Calculated properties

Calculations on monoclinic B$_{5}$Ge$_{2}$Li$_{5}$O$_{20}$Ti$_{3}$ (No. 5) (wavelength: 1064) with at 1064 nm, r2SCAN carried to HSE06's gap by Miller's rule yield a largest effective NLO coefficient among phase-matching directions at 1064 nm of 0.00 pm/V, a phase-matched second-harmonic figure of merit d_eff²/n³ at a fundamental wavelength of 1064 nm of 0.00 pm²/V², a Kurtz–Perry effective NLO coefficient d$_{KP}$ at a fundamental wavelength of 1064 nm of 3.31 pm/V and a d$_{max}$ at 1064 nm for E(2ω) ∥ E(ω) of 4.53 pm/V.

With at 1064 nm, r2SCAN carried to HSE06's gap by Miller's rule, we obtain for hexagonal CFO$_{3}$PbRb (No. 187) (wavelength: 1064) a largest effective NLO coefficient among phase-matching directions at 1064 nm of 5.42 pm/V, a phase-matched second-harmonic figure of merit d_eff²/n³ at a fundamental wavelength of 1064 nm of 5.51 pm²/V², a Kurtz–Perry effective NLO coefficient d$_{KP}$ at a fundamental wavelength of 1064 nm of 4.52 pm/V and a d$_{max}$ at 1064 nm for E(2ω) ∥ E(ω) of 6.54 pm/V.

With at 1064 nm, r2SCAN carried to HSE06's gap by Miller's rule, we obtain for rhombohedral NBT (No. 146) (wavelength: 1064) a largest effective NLO coefficient among phase-matching directions at 1064 nm of 11.28 pm/V, a phase-matched second-harmonic figure of merit d_eff²/n³ at a fundamental wavelength of 1064 nm of 9.41 pm²/V², a Kurtz–Perry effective NLO coefficient d$_{KP}$ at a fundamental wavelength of 1064 nm of 14.35 pm/V and a d$_{max}$ at 1064 nm for E(2ω) ∥ E(ω) of 22.83 pm/V.

With at 1064 nm, r2SCAN carried to HSE06's gap by Miller's rule, we obtain for monoclinic KLiO$_{3}$Se (No. 9) (wavelength: 1064) a largest effective NLO coefficient among phase-matching directions at 1064 nm of 0.67 pm/V, a phase-matched second-harmonic figure of merit d_eff²/n³ at a fundamental wavelength of 1064 nm of 0.12 pm²/V², a Kurtz–Perry effective NLO coefficient d$_{KP}$ at a fundamental wavelength of 1064 nm of 0.52 pm/V and a d$_{max}$ at 1064 nm for E(2ω) ∥ E(ω) of 0.94 pm/V.

With at 1064 nm, r2SCAN carried to HSE06's gap by Miller's rule, we obtain for rhombohedral O$_{6}$TiWZn (No. 146) (wavelength: 1064) a largest effective NLO coefficient among phase-matching directions at 1064 nm of 11.93 pm/V, a phase-matched second-harmonic figure of merit d_eff²/n³ at a fundamental wavelength of 1064 nm of 12.34 pm²/V², a Kurtz–Perry effective NLO coefficient d$_{KP}$ at a fundamental wavelength of 1064 nm of 15.52 pm/V and a d$_{max}$ at 1064 nm for E(2ω) ∥ E(ω) of 22.48 pm/V.

Calculations on Li2WO3(TeO3) (R3) (wavelength: 1064) with at 1064 nm, r2SCAN carried to HSE06's gap by Miller's rule yield a largest effective NLO coefficient among phase-matching directions at 1064 nm of 3.61 pm/V, a phase-matched second-harmonic figure of merit d_eff²/n³ at a fundamental wavelength of 1064 nm of 1.65 pm²/V², a Kurtz–Perry effective NLO coefficient d$_{KP}$ at a fundamental wavelength of 1064 nm of 6.98 pm/V and a d$_{max}$ at 1064 nm for E(2ω) ∥ E(ω) of 10.70 pm/V.

With at 1064 nm, r2SCAN carried to HSE06's gap by Miller's rule, we obtain for macedonite (lead titanium oxide) (wavelength: 1064) a largest effective NLO coefficient among phase-matching directions at 1064 nm of 0.00 pm/V, a phase-matched second-harmonic figure of merit d_eff²/n³ at a fundamental wavelength of 1064 nm of 0.00 pm²/V², a Kurtz–Perry effective NLO coefficient d$_{KP}$ at a fundamental wavelength of 1064 nm of 15.74 pm/V and a d$_{max}$ at 1064 nm for E(2ω) ∥ E(ω) of 18.54 pm/V.

With at 1064 nm, PBE carried to HSE06's gap by Miller's rule, we obtain for tetragonal CaLi$_{2}$O$_{4}$Ti (No. 121) (wavelength: 1064) a largest effective NLO coefficient among phase-matching directions at 1064 nm of 0.00 pm/V, a phase-matched second-harmonic figure of merit d_eff²/n³ at a fundamental wavelength of 1064 nm of 0.00 pm²/V², a Kurtz–Perry effective NLO coefficient d$_{KP}$ at a fundamental wavelength of 1064 nm of 3.00 pm/V and a d$_{max}$ at 1064 nm for E(2ω) ∥ E(ω) of 4.09 pm/V.